Calculated properties

Pb2HfRuO6 (space group #225) was studied in MACE-MPA-0 (machine-learned potential), where its bulk modulus equals 165 GPa.